Simulation summary

According to r2SCAN, HfCu2Si2 (No. 139) has a shear modulus μ of 71.3 GPa, a Young modulus of 186 GPa, a Poisson's ratio ν of 0.31, a density of 8.57 g/cc, a K of 160 GPa and a universal elastic anisotropy index of 0.09. According to r²SCAN+U, Na2CoSi4O10 (No. 2) has a Curie–Weiss temperature of 4.8 K.